First-principles data

Formula	Theory	Remark	Cl height above the top atomic layer in charge state 0 [Å]	Atomic charge of Cl by Bader partitioning, total charge 0 [e]	M_tot (spin only, q = -1) [μ_B]	Cl–S bond length to the nearest neighbor (q = -1) [Å]	Cl height above the top atomic layer in charge state -1 [Å]	Atomic charge of Cl by Bader partitioning, total charge -1 [e]
single chlorine adatom on a free-standing 2H-WS₂ monolayer compressed biaxially by 2%	HSE06	such sites, shapes and spins missed their lab check	2.46	-0.30	0.0	3.08	2.52	-0.74